Calculated properties

Compound, Symmetry, Functional, Calculated band gap Eg [eV]
ZrSnGeSi₃N₈, "R3m, #160", DFT (LDA), 0.97